Computed values

Q: What does TM give for a (110) slab of PdNiIn2 (Fm-3m) (9.0 Å film) (remark: doubtful: it includes the strain energy of another functional's geometry)?
A: The surface energy per unit area is 1.25 J/m^2.

Q: What does r2SCAN+SOC give for the (100) surface of WPd2 (Immm) (4.1 Å film) (remark: doubtful: it includes the strain energy of another functional's geometry)?
A: The surface energy per unit area is 2.46 J/m^2.

Q: What does DFT (r2SCAN) give for the (11-20) surface of MgY2GeO6 (R-3) (10.8 Å film)?
A: The surface energy per unit area is 1.27 J/m^2.

Q: What does r2SCAN+rVV10 give for a (001) slab of CoS2Cl2 (C2/m) (7.0 Å film) (remark: doubtful: a missing or small moment may come from starting with too little spin, or none)?
A: The surface energy per unit area is 0.54 J/m^2.

Task: estimate the AM05 result for a (110) slab of BaCaAu2 (P4/mmm) (10.6 Å film) (remark: doubtful: it includes the strain energy of another functional's geometry).
Answer: surface energy per unit area 0.71 J/m^2

Task: estimate the hybrid DFT (HSE06) result for the (001) surface of LuPO4 (I41/a) (8.2 Å film).
Answer: surface energy per unit area 0.73 J/m^2

Q: What does r2SCAN+SOC give for a (11-20) slab of W2C (P-31m) (5.2 Å film) (remark: doubtful: it includes the strain energy of another functional's geometry)?
A: The surface energy per unit area is 3.35 J/m^2.

Q: What does HISS give for the (100) surface of InAlAsSb (Pmmn) (17.5 Å film) (remark: doubtful: it includes the strain energy of another functional's geometry)?
A: The surface energy per unit area is 0.29 J/m^2.

Q: What does SevenNet-l3i5 (machine-learned potential) give for the (11-20) surface of NaNiO6I (P312) (7.4 Å film)?
A: The surface energy per unit area is 0.80 J/m^2.

Task: estimate the HISS result for a (010) slab of CuZn3Ga (Cmcm) (11.5 Å film) (remark: doubtful: it includes the strain energy of another functional's geometry).
Answer: surface energy per unit area 1.02 J/m^2

Q: What does DFT-LDA give for the (10-11) surface of Co5Ge3 (P63/mcm) (3.7 Å film) (remark: doubtful: it includes the strain energy of another functional's geometry)?
A: The surface energy per unit area is 2.14 J/m^2.

Q: What does hybrid DFT (HSE06) give for a (11-20) slab of Cr4AuGeC2 (P-6m2) (5.8 Å film) (remark: doubtful: it includes the strain energy of another functional's geometry)?
A: The surface energy per unit area is 0.58 J/m^2.